With HSE06, we obtain for In4Pd6SnPb (No. 12) (+1% biaxial strain in the (100) plane) a density of states within about 0.4 eV of the Fermi level of 0.247 states/eV per atom.